Relaxed structures from a DFT study of the gas-phase ligand exchange TiHBr3 + SiH4 → TiH2Br2 + SiH3Br

They can include metastable forms and fragments. Learned potentials proposed many of the starting structures.

The products' complex (3 Br, 5 H, 1 Si and 1 Ti atoms, singlet), relaxed in ωB97X-D3(BJ):
10
pbc="F F F"
Ti 1.059 1.143 -0.508
Br 2.931 0.919 -1.908
Br 0.893 2.558 1.359
Br 1.151 -1.217 0.7
H -0.013 1.858 -1.518
Si -1.106 -1.379 0.694
H -1.372 -2.479 1.65
H -0.372 0.442 -0.987
H -1.649 -0.102 1.188
H -1.522 -1.741 -0.671
